When an unsupported (100) nanosheet comprising 6 cationic layers of orthorhombic Pca21-Hf0.5Zr0.5O2 (polar axis c, Hf and Zr in alternate planes, with 3 H2O taken up on each face per 26 Å² cell) is calculated with LDA on r2SCAN+rVV10 geometries (remark: the same calculation in r2SCAN+rVV10 missed its lab check; the bare film is only metastable), the average adsorption energy E_ads per H2O molecule, referenced to the clean slab (negative if favourable) is -1.529 eV.